Calculated properties

We ran MACE-MPA-0 (machine-learned potential) on BeMg2Se2Te (space group P3m1) and found that its min. optical phonon freq. at Γ (imag. as negative) is 47.16 cm^-1.

We ran PBEsol+SOC on Ba2CdReO6 (space group Fm-3m) and found that its density of states within about 0.2 eV of the Fermi energy is 0.513 states/eV per atom, its largest local magnetic moment (spin contribution) is 0.608 μB and its maximum magnitude of the site-projected orbital moment is 0.230 μB.

When cubic xenon (space group Fm3̄m) (under 8 GPa pressure) is calculated with HSE06+D3, the calculated minimum direct energy gap is 7.983 eV and the reciprocal of the direction-averaged inverse hole effective mass is 0.650 m_e. Measurements on Xe (solid, Fm-3m) at ambient pressure find a band gap of 9.33 eV.

We ran mBEEF on Hf6NiGa2 (space group P-62m) and found that its formation energy is -0.4 eV per atom.